DFT results

Task: estimate the DFT-LDA result for Mo5GaC2 [Immm].
Answer: TDDFT reflectance at 58.4 nm 26.9 %, TDDFT reflectance at 30.4 nm 2.83 %, TD-DFT optical penetration depth δp at λ = 58.4 nm 6.8 nm and TD-DFT optical penetration depth δp at λ = 30.4 nm 7.1 nm